Calculated properties

Calculations on MnFe5Co2 [Pmmm] with PBEsol yield a near-Fermi-level density of states (DOS, window half-width ≈ 0.2 eV) of 0.846 states/eV per atom, a spin polarization around the Fermi energy of 41.46 % and a largest on-site spin moment of 2.497 μ_B.
Calculations on triniobium aluminide [P4/mmm] with AM05 yield a near-Fermi-level density of states (DOS, window half-width ≈ 0.2 eV) of 0.692 states/eV per atom.
With r²SCAN, we obtain for Nb2Co3Al3 [P4mm] (+0.75% uniaxial strain along [110]) a near-Fermi-level density of states (DOS, window half-width ≈ 0.2 eV) of 0.675 states/eV per atom, a strain energy Es of 0.586 meV per atom and a stress along the uniaxial loading direction (positive for tension) of 2.050 GPa.
With PBEsol, we obtain for Pd8Al [I4/mmm] (at 3 GPa) a near-Fermi-level density of states (DOS, window half-width ≈ 0.2 eV) of 1.052 states/eV per atom.